First-principles data

With HSE06 on r2SCAN+rVV10 geometries, we obtain for an isolated slab with 6 metal-atom layers built from bulk ferroelectric Pca21 Hf0.5Zr0.5O2 in the (001) orientation (polar axis c, Hf and Zr in alternate planes, with 1 NH3 taken up on each face per 26 Å² cell, faces named by its polarization as cut) (remark: not checked against measurements; the film left that phase as it relaxed, and what it became depends on the search; sensitive to the arrangement of H) an electron potential energy in vacuum outside the positive polar surface minus that outside the negative one of 0.01 eV. Calculations on an isolated slab with 6 metal-atom layers built from bulk ferroelectric Pca21 ZrO2 in the (111) orientation (polar axis c, 1×2 cell, with 2 × (OH⁻ added on the positive face and H⁺ added on the negative face) per 92 Å² cell) with PBEsol on r2SCAN+rVV10 geometries (remark: not checked against measurements; sensitive to the arrangement of H) yield an electron potential energy in vacuum outside the positive polar surface minus that outside the negative one of 0.23 eV. With r2SCAN+rVV10, we obtain for a free-standing (011) film of 6 cation layers cut from polar orthorhombic (Pca21) HfO2 (polar axis c, bare) (remark: not checked against measurements; it may have no barrier to the lower form; only metastable) an electron potential energy in vacuum outside the positive polar surface minus that outside the negative one of -1.31 eV.